Calculated properties

Task: estimate the PBEsol ΔSCF on r²SCAN geometries result for an N atom (bonded to 5 Ti at 2.06 to 2.15 Å; 2.5 Å from the defect's centre; 2.1 Å into the electrode from the electrode's outer plane) at Al on Ti's site (0.4 Å outside the electrode's outer plane) in a stack of TiN(001)/HfO2(010)/TiN(001) heterostructure with HfO2 in the monoclinic phase (remark: atoms' shifts narrowly missed their lab check; one small model of the interface; the stack has a lower, rebuilt form).
Answer: core-level N 1s binding-energy shift (relative to the same atom without the defect) -0.29 eV, initial-state part of the N 1s shift (relative to the same atom without the defect) -0.29 eV and final-state (screening) part of the N 1s shift (relative to the same atom without the defect) 0.00 eV

Task: estimate the PBEsol ΔSCF on r²SCAN+rVV10 geometries result for an N atom (in C16H41HfN4; bonded to H, 2 C and Hf) of reacted Hf(NEt2)4 (turned into C16H41HfN4 (with H from the slab, on O)) on amorphous Al2O3 with 7.2 OH per nm² (coverage 0.45 per nm²) (remark: not checked against measurements; one small patch, and a learned potential made the glass; the surface is metastable, as it has a lower form; other products may be lower).
Answer: core-level N 1s binding-energy shift (relative to N bonded to 2 C and Hf in gaseous Hf(NEt2)4) 1.54 eV

Q: What does r²SCAN ΔSCF give for the Al_Ga–Mg_Ga complex in wurtzite GaN (P6_3mc) (charge -1, atom: N with 1 Al at 1.85 Å, 2 Ga at 1.91 to 1.92 Å and 1 Mg at 2.04 Å, 1.9 Å from the defect) (remark: such values missed their lab check)?
A: The core-level N 1s binding-energy shift (relative to the perfect crystal) is -1.12 eV, the initial-state part of the N 1s shift (relative to the perfect crystal) is -1.38 eV and the final-state (screening) part of the N 1s shift (relative to the perfect crystal) is 0.26 eV.

Task: estimate the all-electron r²SCAN ΔSCF on r²SCAN+rVV10 geometries result for an N atom (bonded to H and 2 C) of gaseous N,N'-dimethylacetamidine (HMe-amd) (isolated molecule).
Answer: core-level N 1s binding-energy shift (relative to N bonded to 3 H in gaseous NH3) -0.37 eV

Task: estimate the PBEsol ΔSCF on r²SCAN+rVV10 geometries result for an N atom (in C4H12N2Sb; bonded to 2 C and Sb, and to Hf of the surface; one of 2 alike) of the adsorbed product of the step O-H* + Sb(NMe2)3 → O-Sb(NMe2)2* + HNMe2 on hydroxylated monoclinic HfO2(-111), with 2.3 terminal OH and 2.3 bridging OH per nm² (coverage 0.76 per nm²) (remark: not checked against measurements; the product may have lower forms; less sure, as electrons probably drifted into a level that the hole pulls down).
Answer: core-level N 1s binding-energy shift (relative to N bonded to 2 C and Sb in gaseous Sb(NMe2)3) 0.50 eV

Task: estimate the r²SCAN ΔSCF on r²SCAN+rVV10 geometries result for an N atom (bonded to 2 C and Ta; one of 3 alike) of intact adsorbed Ta(NMe2)5 on bare cubic TaN(100), distorted (coverage 0.65 per nm²) (remark: not checked against measurements; the thin slab distorts; the surface is metastable, as it has a lower form; partly dissociated, with a bond stretched by over 18%; the slab is probably too thin, so it may be 0.4 eV off; the hole is probably overscreened in this small cell; a charge-transfer final state, so the main line may lie higher).
Answer: core-level N 1s binding-energy shift (relative to N bonded to 2 C and Ta in gaseous Ta(NMe2)5, a mean over 5 such atoms, after adding the adsorbate-free surface's work function) -0.91 eV and final-state (screening) part of the N 1s shift (relative to N bonded to 2 C and Ta in gaseous Ta(NMe2)5, a mean over 5 such atoms, after adding the adsorbate-free surface's work function) -1.64 eV

Task: estimate the r²SCAN ΔSCF result for the B_Al–Ge_Al complex in 2H-AlN (charge +1, atom: N with 1 B at 1.78 Å, 1 Ge at 1.91 Å and 2 Al at 1.96 Å, 1.8 Å from the defect) (remark: such values missed their lab check).
Answer: core-level N 1s binding-energy shift (relative to the perfect crystal) 1.29 eV, initial-state part of the N 1s shift (relative to the perfect crystal) 1.66 eV and final-state (screening) part of the N 1s shift (relative to the perfect crystal) -0.37 eV

Q: What does PBEsol ΔSCF on HSE06 geometries give for an N atom (bonded to 1 Al at 1.89 Å and 3 Ga at 1.95 to 1.96 Å; 3.2 Å from the defect's centre; 1.0 Å into the Al0.25Ga0.75N from the interface at the Ga face (0001) of GaN) at an N vacancy (charge 0; spin moment 1 μB; 1.6 Å into the GaN from the interface at the Ga face (0001) of GaN) in a stack of Al0.25Ga0.75N/GaN(0001) with the Al0.25Ga0.75N coherently strained to the substrate (remark: atoms' shifts narrowly missed their lab check; one small model of the interface; the alloy is an ordered stand-in; the mean of any spin-split line; includes this model's interface dipole)?
A: The core-level N 1s binding-energy shift (relative to the mean line inside the GaN without the defect) is -0.20 eV.

Task: estimate the PBEsol ΔSCF on r²SCAN+rVV10 geometries result for an N atom (bonded to 2 H and C, and to Si of the surface; donating an H bond to O) of intact adsorbed (3-aminopropyl)triethoxysilane on amorphous SiO2 bearing 4.1 fluorine atoms per square nanometer (surface concentration Γ = 0.69 nm⁻²) (remark: not checked against measurements; one small patch, and a learned potential made the glass; the surface is metastable, as it has a lower form).
Answer: core-level N 1s binding-energy shift (relative to N bonded to 2 H and C in gaseous APTES) 1.61 eV

Q: What does RPBE ΔSCF on r²SCAN+rVV10 geometries give for an N atom (bonded to 2 C and Hf) of intact adsorbed HfCp(NMe2)3 on RuAl(110) (clean surface) (surface concentration Γ = 1.00 nm⁻²) (remark: not checked against measurements; partly dissociated, with a bond stretched by over 18%; at best metastable, as a reacted form is lower; the hole is probably overscreened in this small cell; a charge-transfer final state, so the main line may lie higher)?
A: The core-level N 1s binding-energy shift (relative to N bonded to 2 C and Hf in gaseous HfCp(NMe2)3, a mean over 3 such atoms, after adding the adsorbate-free surface's work function) is -0.36 eV.

Q: What does HSE06 ΔSCF on r²SCAN+rVV10 geometries give for an N atom (in a molecule with no bond to the surface; bonded to 2 C and W; one of 2 alike) of intact adsorbed W(NtBu)2(NMe2)2 on β-Si3N4 (0001) facet functionalized with NH2 at 6.0/nm² and NH at 6.0/nm² (surface concentration Γ = 0.67 nm⁻²) (remark: not checked against measurements)?
A: The core-level N 1s binding-energy shift (relative to N bonded to 2 C and W in gaseous W(NtBu)2(NMe2)2) is -0.74 eV.

Task: estimate the PBEsol ΔSCF on HSE06 geometries result for an N atom (bonded to 1 Ge at 1.78 Å and 3 Ga at 2.04 to 2.06 Å; bonded to the added Ge; 1.3 Å into the GaN from the interface at the Ga face (0001) of GaN) at a Ga dangling bond (backed by three N) with Ge in place of the Ga (charge +2; 1.2 Å into the GaN from the interface at the Ga face (0001) of GaN) in a stack of SiO2 on polar GaN surfaces (remark: atoms' shifts narrowly missed their lab check; one small model of the interface; a final state kept from drawing electrons into an empty level).
Answer: core-level N 1s binding-energy shift (relative to the mean line inside the GaN without the defect) 1.48 eV, initial-state part of the N 1s shift (relative to the mean line inside the GaN without the defect) 1.55 eV and final-state (screening) part of the N 1s shift (relative to the mean line inside the GaN without the defect) -0.07 eV

Task: estimate the PBEsol ΔSCF on HSE06 geometries result for an N atom (bonded to 1 N at 1.61 Å and 2 Si at 1.69 to 1.78 Å; 0.0 Å from the defect's centre; 3.6 Å into the amorphous Si3N4 from the interface at the Ga face (0001) of GaN) at an N dangling bond (backed by two Si) (charge +1; 3.6 Å into the amorphous Si3N4 from the interface at the Ga face (0001) of GaN) in a stack of Si3N4 on polar GaN surfaces (remark: atoms' shifts narrowly missed their lab check; one small model of the interface).
Answer: core-level N 1s binding-energy shift (relative to the same atom without the defect) 1.09 eV, initial-state part of the N 1s shift (relative to the same atom without the defect) 1.96 eV and final-state (screening) part of the N 1s shift (relative to the same atom without the defect) -0.87 eV

Q: What does r²SCAN ΔSCF on r²SCAN+rVV10 geometries give for an N atom (bonded to 3 Si, and to Zn of the surface) of intact adsorbed trisilylamine on (0001)-oriented wurtzite-phase ZnO, surface-hydroxylated to 5.6 bridging OH groups/nm² (surface concentration Γ = 0.92 nm⁻²) (remark: not checked against measurements; the slab has an unscreened polarization field; at best metastable, as a reacted form is lower; a bond of the surface opens)?
A: The core-level N 1s binding-energy shift (relative to N bonded to 3 Si in gaseous SiH3(NSi2H6)) is -2.78 eV, the initial-state part of the N 1s shift (relative to N bonded to 3 Si in gaseous SiH3(NSi2H6)) is -1.15 eV and the final-state (screening) part of the N 1s shift (relative to N bonded to 3 Si in gaseous SiH3(NSi2H6)) is -1.63 eV.

Q: What does r²SCAN ΔSCF on r²SCAN+rVV10 geometries give for an N atom (bonded to 2 C and Zr) of intact adsorbed Zr(NEtMe)4 on bare Ru(0001) (coverage 0.63 per nm²) (remark: not checked against measurements; the hole is probably overscreened in this small cell; a charge-transfer final state, so the main line may lie higher)?
A: The core-level N 1s binding-energy shift (relative to N bonded to 2 C and Zr in gaseous Zr(NEtMe)4, after adding the adsorbate-free surface's work function) is 0.17 eV and the final-state (screening) part of the N 1s shift (relative to N bonded to 2 C and Zr in gaseous Zr(NEtMe)4, after adding the adsorbate-free surface's work function) is -1.58 eV.

Task: estimate the HSE06 ΔSCF on r²SCAN+rVV10 geometries result for an N atom (in C8H24N4Ta; bonded to 2 C and Ta; accepting an H bond from O; one of 2 alike) of the adsorbed product of the step O-H* + Ta(NMe2)5 → O-Ta(NMe2)4* + HNMe2 on OH-terminated bixbyite In2O3(111) with a bridging OH density of 3.4 nm⁻² (surface concentration Γ = 0.56 nm⁻²) (remark: not checked against measurements; the product may have lower forms).
Answer: core-level N 1s binding-energy shift (relative to N bonded to 2 C and Ta in gaseous Ta(NMe2)5, a mean over 5 such atoms) -0.58 eV

Task: estimate the HSE06 ΔSCF on r²SCAN geometries result for the N_C–S_C complex in 4H-SiC (4H polytype, charge +1, on the C site with 4 Si at 1.88 to 1.90 Å and the C site with 4 Si at 1.89 Å, atom: N with 4 Si at 1.82 to 2.06 Å, part of the defect) (remark: such values missed their lab check).
Answer: core-level N 1s binding-energy shift (relative to N on C's site at charge +1) -0.90 eV

Task: estimate the r²SCAN ΔSCF on r²SCAN+rVV10 geometries result for an N atom (bonded to 2 C and Si) of intact adsorbed SiMe2(NMe2)2 on hydroxylated anatase TiO2(001), with 4.7 terminal OH per nm² (coverage 0.78 per nm²) (remark: not checked against measurements; the real surface's full reconstruction is left out; at best metastable, as a reacted form is lower).
Answer: core-level N 1s binding-energy shift (relative to N bonded to 2 C and Si in gaseous SiMe2(NMe2)2) 0.26 eV, initial-state part of the N 1s shift (relative to N bonded to 2 C and Si in gaseous SiMe2(NMe2)2) 1.19 eV and final-state (screening) part of the N 1s shift (relative to N bonded to 2 C and Si in gaseous SiMe2(NMe2)2) -0.93 eV

Task: estimate the RPBE ΔSCF on r²SCAN+rVV10 geometries result for an N atom (in C2H6N; bonded to 2 C, and to Ti of the surface) of reacted ZrCp(NMe2)3 (split into C9H17N2Zr (on Si and Ti) and C2H6N (on Ti)) on clean (001) face of TiSi2 in the C54 structure (surface concentration Γ = 0.64 nm⁻²) (remark: not checked against measurements; the thin slab distorts; the surface is metastable, as it has a lower form; other products may be lower).
Answer: core-level N 1s binding-energy shift (relative to N bonded to 2 C and Zr in gaseous ZrCp(NMe2)3, a mean over 3 such atoms, after adding the adsorbate-free surface's work function) -1.26 eV

Task: estimate the PBEsol ΔSCF on HSE06 geometries result for an N atom (bonded to 2 Si at 1.61 Å with an angle of 157°; 3.7 Å from the defect's centre; 1.7 Å into the amorphous Si4O5N2 from the interface) at an N vacancy (charge -1; 1.6 Å into the amorphous Si4O5N2 from the interface) in a stack of Si4O5N2/Si(001) interface (remark: atoms' shifts narrowly missed their lab check; one small model of the interface).
Answer: core-level N 1s binding-energy shift (relative to the same atom without the defect) -3.20 eV, initial-state part of the N 1s shift (relative to the same atom without the defect) -3.26 eV and final-state (screening) part of the N 1s shift (relative to the same atom without the defect) 0.06 eV

Task: estimate the r²SCAN ΔSCF on r²SCAN+rVV10 geometries result for an N atom (bonded to H and 2 C, and to Cu of the surface) of intact adsorbed HNEtMe on pristine Cu(111) (surface concentration Γ = 1.14 nm⁻²) (remark: not checked against measurements).
Answer: core-level N 1s binding-energy shift (relative to N bonded to H and 2 C in gaseous HNEtMe, after adding the adsorbate-free surface's work function) -0.13 eV, initial-state part of the N 1s shift (relative to N bonded to H and 2 C in gaseous HNEtMe, after adding the adsorbate-free surface's work function) 2.67 eV and final-state (screening) part of the N 1s shift (relative to N bonded to H and 2 C in gaseous HNEtMe, after adding the adsorbate-free surface's work function) -2.80 eV

Task: estimate the PBEsol ΔSCF on r²SCAN geometries result for an N atom (bonded to 3 Ti at 2.07 to 2.24 Å and 2 Hf at 2.09 to 2.23 Å; 0.0 Å from the defect's centre; 1.5 Å outside the electrode's outer plane that the polarization points towards) at an O vacancy (1.5 Å outside the electrode's outer plane that the polarization points towards) in a stack of TiN(111)–orthorhombic Hf0.5Zr0.5O2–TiN(111) sandwich structure with its oxygen content raised by 5.6 atoms/nm² (remark: atoms' shifts narrowly missed their lab check; one small model of the interface; the oxide has a head-to-head domain wall; includes a wider rearrangement of the stack; atoms move off their sites).
Answer: core-level N 1s binding-energy shift (relative to the same atom without the defect) -0.40 eV, initial-state part of the N 1s shift (relative to the same atom without the defect) -0.50 eV and final-state (screening) part of the N 1s shift (relative to the same atom without the defect) 0.10 eV

Task: estimate the HSE06 ΔSCF result for an N atom (bonded to 3 Si at 1.67 to 1.75 Å; bonded to the added Si; 6.4 Å into the amorphous Si3N4 from the other interface) at interstitial Si (charge +2; 6.8 Å into the amorphous Si3N4 from the interface) in a stack of SiO2 over Si3N4 (remark: atoms' shifts narrowly missed their lab check; one small model of the interface; includes a wider rearrangement of the stack; a bond of the stack has broken; not converged with the cell's size).
Answer: core-level N 1s binding-energy shift (relative to the same atom without the defect) 0.58 eV

Q: What does PBEsol ΔSCF on HSE06 geometries give for an N atom (bonded to 1 H at 1.01 Å and 2 Si at 1.76 to 1.77 Å; 2.4 Å from the defect's centre; 1.2 Å into the amorphous Si3N4 from the interface) at an N vacancy (charge -1; 2.2 Å into the amorphous Si3N4 from the interface) in a stack of Si3N4/Si(111) interface (remark: atoms' shifts narrowly missed their lab check; one small model of the interface)?
A: The core-level N 1s binding-energy shift (relative to the mean line inside the amorphous Si3N4 without the defect) is 0.03 eV, the initial-state part of the N 1s shift (relative to the mean line inside the amorphous Si3N4 without the defect) is 0.34 eV and the final-state (screening) part of the N 1s shift (relative to the mean line inside the amorphous Si3N4 without the defect) is -0.31 eV.